Q: What does HSE06 give for Be2 Mg1 Te3 in Cc, No. 9 (temperature: 300)?
A: The lattice thermal conductivity in its best direction at 300 K by the Boltzmann equation in HSE06 is 16.71 W/(m K), the mean lattice thermal conductivity with one isotope of each element at 300 K by the Boltzmann equation in HSE06 is 18.65 W/(m K), the share of the heat-carrying phonons' scattering that is by four-phonon collisions at 300 K by the Boltzmann equation in HSE06 is 10.3 %, the free path beyond which half of the heat is carried at 300 K by the Boltzmann equation in HSE06 is 133.5 nm, the lattice thermal conductivity along a at 300 K by the Boltzmann equation in HSE06 is 16.71 W/(m K) and the lattice thermal conductivity along b at 300 K by the Boltzmann equation in HSE06 is 15.36 W/(m K).

Q: What does perturbation theory (r2SCAN) give for Cd2 Mg1 Te3 in Cc, No. 9?
A: The electronic permittivity, as AMSET was given it is 6.4.

Q: What does the Bethe-Salpeter equation for an X-ray absorption spectrum (on r2SCAN's bands) give for Bi1 Dy3 O3 in C2/m, No. 12 (element: O, site: O2) (remark: at one of O's 3 sites)?
A: The cross-section at the first peak of the O K edge by the Bethe-Salpeter equation is 1.44 Mb.

Task: estimate the HSE06 result for B3 Bi1 Cd4 O10 in Cm, No. 8.
Answer: computed least direct gap 4.20 eV

Q: What does r2SCANh give for Sr5Ta2O10 in P21?
A: The computed band gap is 4.68 eV.

Q: What does G₀W₀@r2SCAN give for ScTe in Fm-3m?
A: The lifetime of electrons at 2 eV by G0W0 is 1.27 fs, the inelastic mean free path of electrons at 2 eV by G0W0 is 0.6 nm and the inelastic mean free path of electrons at 5 eV by G0W0 is 0.7 nm.

Task: estimate the HSE06 result for K2HgSnSe4 in I-42m.
Answer: computed least direct gap 2.45 eV, density 5.00 g/cm³ and energy above competing phases 3 meV/atom
In experiments on K2HgSnSe4 (tetragonal), the density is 5.237 g/cm³ (calculated from X-ray cell).

Q: What does Boltzmann equation in the hybrid HSE06 give for As1 In1 Se1 Zn1 in R3m, No. 160?
A: The ratio of the best direction's lattice thermal conductivity to the worst's at 300 K by the Boltzmann equation in HSE06 is 1.04, the lattice thermal conductivity in its worst direction at 300 K by the Boltzmann equation in HSE06 is 9.38 W/(m K), the mean width of the phonons, as a share of their frequency, in HSE06 at 300 K is 1.6 % and the mean lattice thermal conductivity at 300 K by the Boltzmann equation in HSE06 is 9.52 W/(m K).

Q: What does r2SCAN give for Ge4 Pd4 Zr3 in Immm, No. 71?
A: The bulk modulus is 160 GPa.

Q: What does r2SCAN give for strontium lutetium oxide(1 3 0) in Cmcm, No. 63?
A: The ionization potential is 4.20 eV.

Task: estimate the Meep, on r2SCAN result for Hf1 Pd6 Ta1 in P4/mmm, No. 123.
Answer: wire-grid extinction ratio at 365 nm 44.7 dB and wire-grid transmittance at 365 nm 62 %

Task: estimate the r2SCAN result for Ag1 In3 Y4 in Im-3m, No. 229.
Answer: resistivity at 300 K 46.3 μΩ cm

Task: estimate the r2SCAN result for N3 Sr2 V1 in C2/c, No. 15.
Answer: lattice thermal conductivity in its best direction at 300 K by the Boltzmann equation in r2SCAN 2.18 W/(m K)

Q: What does r2SCAN+D4 give for Ge1 Hf1 Te3 in Pnma, No. 62?
A: The volume is 32.2 Å³/atom.

Q: What does r2SCAN give for Cu2 P1 Se4 in I-42m, No. 121?
A: The density is 4.99 g/cm³, the energy above competing phases is -7 meV/atom, the cohesive energy is 3.22 eV/atom and the states at Fermi level is 0.96 per eV per atom.

Task: estimate the r2SCAN+rVV10 result for Be1 Cu1 Ga1 Se3 in Cm, No. 8.
Answer: lattice thermal conductivity in its best direction at 300 K by the Boltzmann equation in r2SCAN 13.06 W/(m K)

Task: estimate the r2SCAN result for In1 K1 Se2 in I-42d, No. 122.
Answer: formation energy -1.08 eV/atom

Task: estimate the r2SCAN+rVV10 result for Ti1 W7(1 1 2) in P4/mmm, No. 123.
Answer: surface energy 3.76 J/m2

Task: estimate the r2SCAN+rVV10 result for VSbO4 in Pbcn.
Answer: density 5.00 g/cm³, energy above competing phases 90 meV/atom and cohesive energy 5.24 eV/atom
Measurements on VSbO4 (P42/mnm) find a density of 5980 kg/m³.

Task: estimate the r2SCAN result for Hf1 Zr3 in P6₃/mmc, No. 194.
Answer: density 8.10 g/cm³, energy above competing phases 34 meV/atom and states at Fermi level 0.70 per eV per atom

Q: What does vdW-DF-cx give for Bi2 O1 Se2 in P4/nmm, No. 129?
A: The formation energy is -0.68 eV/atom.

Task: estimate the r2SCAN result for C1 Dy3 Sn1(2 1 0) in Pm-3m, No. 221.
Answer: surface energy 1.42 J/m2

Q: What does r2SCAN give for Ag2 Ge1 Mn1 S4 in I-4, No. 82?
A: The largest longitudinal piezoelectric strain coefficient is 8.2 pC/N, the largest longitudinal piezoelectric stress coefficient is 0.32 C/m², the largest transverse coefficient e31,f of a clamped film is 0.40 C/m², the hydrostatic piezoelectric coefficient is 0.0 pC/N and the largest piezoelectric shear coefficient is 18.6 pC/N.

Task: estimate the r2SCAN result for La2Pd3Al2 in Cmcm.
Answer: shear modulus 19 GPa and Young's modulus 53 GPa

Task: estimate the r2SCAN result for the (100) surface of CaZnBi2 in I4/mmm.
Answer: surface energy 0.48 J/m2

Task: estimate the r2SCAN+rVV10 result for Ba4Ag4Si2Te9 in Pbam.
Answer: magnetic moment 0.00 μB/atom

Task: estimate the r2SCAN+rVV10 result for Ba1 Pd2 Sc1 in Pmmn, No. 59.
Answer: plasma frequency along a 3.12 eV, plasma frequency along b 3.62 eV, plasma frequency along c 2.48 eV and highest plasma frequency of any direction 3.62 eV

Task: estimate the r2SCAN, for the best-conducting or the mean polarisation result for Ta3SiC in Cmcm (remark: above a zero of ε1 at 1.30 eV that is too damped to count).
Answer: energy of the lowest plasmon for the best-conducting or the mean polarisation 21.51 eV

Task: estimate the r2SCAN result for Mn2 Nb1 Ni9 in P4/mmm, No. 123.
Answer: bulk modulus 197 GPa

Task: estimate the Miller's rule for second-harmonic generation (r2SCAN's χ⁽²⁾, scaled to HSE06's gap) result for potassium tetraperoxoniobate(V) in I-42m, No. 121.
Answer: phase-matched effective d at 1064 nm in the best direction 0.00 pm/V

Q: What does r2SCAN give for B4 Be2 Zr3 in P-62m, No. 189?
A: The width of the hyperbolic range of photon energy is 0.00 eV, the chroma C* is 11, the lightness L* is 68.4, the redness a* is 11, the yellowness b* is 1 and the least plasma energy over polarisations is 4.27 eV.

Task: estimate the Boltzmann equation in r2SCAN+U result for Ge1 Ni1 O6 Te1 in P4₂nm, No. 102 (temperature: 300) (remark: without scattering by spins).
Answer: mean lattice thermal conductivity in r2SCAN+U at 300 K 26.2 W/(m K), lattice thermal conductivity in its worst direction at 300 K by the Boltzmann equation in r2SCAN+U 24.72 W/(m K) and ratio of the best direction's lattice thermal conductivity to the worst's at 300 K by the Boltzmann equation in r2SCAN+U 1.18